Computed values

scandium hafnium phosphide ScHfP2 (I41/amd), molybdenum substituting for hafnium, 1 out of 8 / MS-PBEl (remark: doubtful: it includes the strain energy of another functional's geometry) / ΔE_sub: 2.92 eV
rubidium nickel hydride Rb2NiH4 (I4/mmm), (100)-oriented surface, 5.9 Å thick / PBEsol / ionization potential (IP): 3.16 eV
L12 NbRu3(311), 4.6 Å thick / LDA (remark: doubtful: it includes the strain energy of another functional's geometry) / surface energy per unit area: 3.37 J/m^2
HgWO4 (C2/c), S substituting for O (4-fold site), 1 in 16 / HSE06 / theoretical widest band gap in the vicinity of the Fermi level: 3.252 eV / theoretical E_LUMO − E_HOMO: 3.252 eV
intermetallic Zr3Pt2AuAl3 (P-62m) / SOGGA / formation enthalpy: -0.88 eV per atom
Sn3Ge3Si2C4 (P1) / MACE-MPA-0 (machine-learned potential) (remark: doubtful: it relaxed to a cell whose proportions differ from the given one's by over 8%) / K0: 70 GPa
intermetallic Sr3Pt (P312), silver substituting for platinum, 1 out of 6 / HSEsol+SOC / density of electronic states g(E) within roughly 0.4 eV on either side of the Fermi level: 0.564 states/eV per atom
intermetallic ScHfRhCo (F-43m), gold substituting for rhodium, 1 out of 8 / r2SCAN / lattice parameter a: 6.436 Å / mean dopant-site bond length (CN = 8): 2.846 Å / ΔV_atom/V_atom: 1.240 %
intermetallic Co3NiCu3(11-20) (R3m), 3.7 Å thick / MACE-MPA-0 (machine-learned potential) / surface energy per unit area: 2.06 J/m^2
Ca3PBr3 (Pm-3m) / PBEsol / ε(0): 11.4
iron silicide Fe10Si (C2/m), (100)-oriented surface, 14.9 Å thick / HSE06 / theoretical bandgap energy: 0.00 eV
MgScIr4Ga2 (P4/mmm), neutral Ir-on-Ga antisite (site 1 of 2), 32-atom cell / r2SCAN / mean outward displacement of first-shell atoms from the defect site: 0.014 Å / largest displacement of a host atom: 0.017 Å